At the TASK level, VAg₃S₃Se (R3m) shows a theoretical band gap of 0.91 eV.
At the PBEsol+D3(BJ) level, La4B2N5 (C2/m) shows a theoretical band gap of 0.00 eV.
According to hybrid DFT (HSE06), the PbTe₃(1 0 0) surface (P4/nmm) (13.4 Å film) has a theoretical band gap of 0.00 eV.
According to hybrid DFT (HSE06), the CuCd₂P₂O₈(0 0 1) surface (P-1) (13.0 Å film) has a theoretical band gap of 3.94 eV.